Calculations on a C atom (bonded to O, and to O and Ga of the surface) of intact adsorbed CO on bare amorphous InGaZnO4 (coverage 0.86 per nm²) with r²SCAN ΔSCF on r²SCAN+rVV10 geometries (remark: not checked against measurements; one small patch, and a learned potential made the glass; a bond of the surface opens) yield a C 1s binding energy shift relative to C bonded to O in gas-phase CO of -3.41 eV, a C 1s initial-state shift vs. O-bound C in CO(g) of 0.71 eV and a final-state relaxation contribution to the C 1s chemical shift from carbon bonded to oxygen in the free CO molecule of -4.12 eV.
Calculations on the Oᵢ defect in α-quartz silicon dioxide (charge 0, atom: Si with 4 O at 1.61 to 1.62 Å, 4.3 Å from the defect) with r2SCAN meta-GGA yield a ground-state Bader charge of Si of 3.23 e and a Si Bader charge variation ΔQ with respect to the perfect lattice of 0.00 e.